Calculations on AlMg2KS4 (space group I-42m, #121) with HSEsol yield a calculated band gap of 3.87 eV.